Simulation summary

Formula  Symmetry  Theory  Calculated SOC-corrected band gap [eV]
Sr2SnGe2  Cmmm, #65  r²SCAN  0.00